Computed values

H3 Rb1 S2 (P-1, #2)
functional: r²SCAN
r2SCAN band gap before spin-orbit correction: 4.23 eV

C15H20BrNO3 (P21)
functional: r²SCAN
r2SCAN band gap before spin-orbit correction: 3.62 eV

orthorhombic BiSbSe3 (Pnma, #62)
functional: r²SCAN
r2SCAN band gap before spin-orbit correction: 1.09 eV

C18H8BrClF2O3 (P-1, #2)
functional: r²SCAN
r2SCAN band gap before spin-orbit correction: 2.22 eV

BaGa2Se2S2 (Cccm)
functional: r²SCAN
r2SCAN band gap before spin-orbit correction: 2.54 eV

Au1 K5 Sb2 (R-3m, #166)
functional: r²SCAN
r2SCAN band gap before spin-orbit correction: 1.42 eV

C4H5N3 (C2/c, #15)
functional: r²SCAN
r2SCAN band gap before spin-orbit correction: 2.89 eV

Li1 Lu1 O8 W2 (P2/c, #13)
functional: r²SCAN
r2SCAN band gap before spin-orbit correction: 4.02 eV

Ag2 Cl4 Cs1 Na1 (I222, #23)
functional: r²SCAN
r2SCAN band gap before spin-orbit correction: 2.40 eV

Cs3 F6 Y1 (P21/c, #14)
functional: r²SCAN
r2SCAN band gap before spin-orbit correction: 7.09 eV

KBaSbO4 (I4mm)
functional: r²SCAN
r2SCAN band gap before spin-orbit correction: 2.81 eV

O12 P4 Th1 (P-1, #2)
functional: r²SCAN
r2SCAN band gap before spin-orbit correction: 6.05 eV